Task: estimate the SevenNet-0 (machine-learned potential) result for intermetallic Ru3Ga in Pm-3m, #221.
Answer: formation enthalpy 0.0 eV atom⁻¹